Computed values

BaPt3P (space group P4mm) by PBEsol → volume 19 Å³ per atom
TiWV2Ge2 (space group P4mm) by r²SCAN → density 9.074 g/cm³, mean distance to the nearest neighbour 2.552 Å, lattice constant a 3.539 Å, lattice constant c 6.995 Å, mean distance from the Ti site to its 5 nearest neighbours 2.599 Å